Compound & Symmetry & Functional & Mean atomic volume [Å^3/atom] \\
\hline
NbNiSi & P4/nmm & TM & 13 \\
orthorhombic tin(IV) sulfide & Pbcn & vdW-DF3-opt2 & 23 \\